When the reaction Si2Cl6 → SiCl3* + SiCl3* (dissociative adsorption; SiCl3 = trichlorosilyl) on InP(110) surface, no adsorbates or surface termination groups (periodic surface cell, 1.47 nm²) is calculated with HSE06-D3(BJ)//r2SCAN+rVV10 (remark: not checked against measurements), the energy change on going from the separated reactants to the product is -2.11 eV.

When a single Pd adatom on bare ZrN(100) is calculated with r2SCAN+rVV10 (remark: this method missed its lab check on metal adatoms; the program warned about an electronic state), the adsorption energy relative to the free atom (negative = bound) is -3.478 eV.

When a random distribution of Mo on the Al sublattice of copper dialuminide (CuAl2) [I4/mcm] (concentration 18% on the aluminum sublattice, 11.9 per 100 sites overall, frozen ions, orientationally averaged) is calculated with LDA + Kubo-Greenwood on PBEsol geometries (remark: a cell changed shape, which a film might not allow), the residual resistivity ρ0 is 130 μΩ cm and the residual resistivity per unit defect concentration is 11 μΩ cm per % of sites.

When the In–Sn complex (In_Hf–Sn_Hf) in monoclinic hafnia [P2_1/c] (charge 0, spin 1/2, about C1 symmetry, nucleus: O with 2 Hf at 2.14 to 2.22 Å and 1 In at 2.22 Å, with the most spin) is calculated with r2SCAN on HSE06 geometries (remark: a lower, rearranged state exists), the ¹⁷O nuclear quadrupole coupling e²Qq/h is -11.4 MHz and the Voronoi spin population of the atom is 0.695 electrons.

When P on Si's site next to Ti on Si's site in beta-Si3N4 [P63/m] (charge -2, spin 1/2, about C1 symmetry, nucleus: Si with 4 N at 1.69 to 1.76 Å, 3.02 Å from the atom with the most spin) is calculated with DD-PBE0 on HSE06 geometries, the Voronoi spin population of the atom is 0.018 electrons.

We ran r2SCAN on a Mg dopant on a W site (Mg_W) in ditungsten carbide (W2C) [P-31m] and found that its partial charge on magnesium from Bader analysis is 1.66 e, its local magnetic moment on Mg is 0 μ_B, its defect relaxation volume is 1.0 Å^3 and its d_min(Mg-C) is 2.14 Å.

When F_S point defect in 1L Janus MoSSe (2H), free-standing is calculated with rev-vdW-DF2 (remark: such values missed their lab check), the charge-state transition level (+/0) referenced to the VBM is 0.94 eV, the charge-state transition level (+/0) under the CBM is 0.67 eV, the (+1/0) charge transition level relative to the vacuum level is -4.92 eV, the charge-state transition level (0/-) referenced to the VBM is 1.86 eV, the charge-state transition level (0/-) under the CBM is -0.25 eV and the (0/-1) charge transition level relative to the vacuum level is -4.00 eV.

When a surface Zn atom (bonded to 4 O; 2.5 Å below the adsorbate-free surface's top heavy atom) beside the adsorbed product of the step O-AlEt2* + H2O → O-AlEt(OH)* + C2H6 (earlier: AlEt3 monomer binds at O-H and loses Et as C2H6) on OH-terminated amorphous InGaZnO4 (6.9 OH nm⁻²) (surface concentration Γ = 0.86 nm⁻²) is calculated with HSE06 ΔSCF on r2SCAN+rVV10 geometries (remark: its lab check passed, but had no case like this; one small patch, and a learned potential made the glass; the surface is metastable, as it has a lower form; the product may have lower forms), the Zn 2p3/2 core-level shift with respect to the substrate line is 0.15 eV.

When monoclinic Hf0.25Zr0.75O2 (P21/c) alloyed with Ge at 3.12% of the metal sites (unstressed, disorder represented by a single Zr24Hf7GeO64 quasirandom cell) is calculated with LDA (remark: not checked against measurements), the ΔE relative to the polar Pca2_1 phase is -39.0 meV per formula unit.

We ran PBEsol + defect scattering theory on the N–vacancy complex (N_i–V_Nb) in niobium (Nb) [Im-3m] and found that its residual resistivity increase per at.% of defects, dilute limit is 8.08 μΩ cm per at.%.

We ran r2SCAN on an O atom (bonded to 2 In and 2 Zn; 2.82 Å from the defect) at an O vacancy with one H 3.4 Å away (charge -1; as H on metal; the missing O was bonded to 3 In and 1 Zn; the metals nearest to the vacant site are In at 1.7 Å, Zn at 2.0 Å, Zn at 2.2 Å, Zn at 2.7 Å and Zn at 3.0 Å) in amorphous In-Zn-O with In:Zn = 1:3 (remark: not checked against measurements; a learned potential made the glass; it may ionize in a larger cell; metals trap two of the electrons, and in HSE06 such forms are almost never as stable as charge +1; without the cell's charged background, about 0.2 eV higher per unit of positive charge; with the core hole its sign may differ) and found that its initial-state O 1s core-level binding energy shift relative to the O average in the defect-free film is 0.33 eV and its initial-state oxygen 1s core-electron binding energy minus that of the same atom without the defect is 0.18 eV.

We ran r2SCAN with half a core hole on the O atom (of those within 4 Å) whose 1s level changes most at an O vacancy (charge +2) in a-InGaZnO (In:Ga:Zn = 1:3:2) (remark: such values missed their lab check; a learned potential made the glass; some sites include a lasting rearrangement of the glass) and found that its centre of gravity of the oxygen K-edge X-ray absorption from 528 to 548 eV, with 1 eV broadening and the energy scale set by the measured ZnO peak, largest of 33 site values is 539.51 eV, its O K-edge centroid scatter (1σ, 33 sites) is 0.28 eV, its E_centroid (O K-edge XAS, 528–548 eV, 1 eV broadening, calibrated to expt. ZnO peak, avg. of the 5 sites bonded to 1 In + 2 Ga) is 538.83 eV and its O K-edge XAS centroid (528–548 eV, 1 eV broadening, calibrated to the measured ZnO peak, averaged over the 6 O sites bonded to 1 In, 2 Ga and 1 Zn) is 538.84 eV.

We ran a collision-limit estimate on ωB97M(2)//PBE0-D3(BJ) on the gas-phase reaction HfCpCl3 → HfCpCl2 + Cl (remark: not checked against measurements) and found that its log10 k∞ (s⁻¹), upper bound, 200 °C is -37.1, its log10 k∞ (s⁻¹), upper bound, 300 °C is -27.8 and its log10 k∞ (s⁻¹), upper bound, 400 °C is -21.2.

When bond scission in Si3H8* giving SiH3SiH2SiH2* + H* on Si-terminated tetragonal WSi2(112) after adsorption of an additional 9.6 Si atoms nm⁻² (cell cross-section 1.24 nm^2) is calculated with harmonic transition-state theory on RPBE//rev-vdW-DF2 (remark: the surface itself rearranges), the log10 of the reverse reaction rate per site in s⁻¹ at unit coverages and 300 °C is 1.1.

We ran HSE06 on the N-decorated V_O near the interface of amorphous Al2O3 on ZnO(11-20) (in the amorphous Al2O3, 0.5 Å away from interface 1) (remark: one site in one model) and found that its M_tot (spin) for charge state 0 is 1 μ_B, its d(N–Al), shortest bond of the N atom, q = 0 is 1.846 Å, its atomic charge of N in the intrinsic atomic orbital basis, charge state 0 is -0.95 e and its largest local magnetic moment by Hirshfeld analysis, on N, charge state 0 is 0.71 μ_B.

We ran r2SCAN+rVV10//rev-vdW-DF2 on HMe-amd adsorbed on Al-terminated Ni2Al3(10-11) (HMe-amd: N,N'-dimethylacetamidine) (remark: the same calculation in rev-vdW-DF2 missed its lab check) and found that its adsorption energy ΔE_ads (exothermic negative) is -2.79 eV and its E_form (ref. CH4(g), NH3(g), H2(g)) is 2.36 eV.